Q: What does GGA-PBEsol give for randomly placed Nb atoms on Al sites in nickel monoaluminide (Pm$\bar{3}$m) (11.8 per 100 lattice sites, i.e. 24% of the Al sublattice, ferromagnetic initialization)?
A: The closest Nb···Nb contact is 2.60 Å, the d$_{min}$(Nb–Al) is 2.78 Å, the d$_{min}$(Nb–Ni) is 2.40 Å, the closest Al···Al contact is 2.69 Å, the d$_{min}$(Al–Ni) is 2.27 Å and the closest Ni···Ni contact is 2.43 Å.